Calculated properties

Compound  Space group  Functional  Result
rhombohedral Rb2SrAg2H6  R-3m  DFT-r2SCAN  CBM effective mass 0.84 m₀
LaMg4In2  P42/mnm  DFT-r2SCAN  interband ε2 at 3 eV 11; interband ε2 at 5 eV 4.4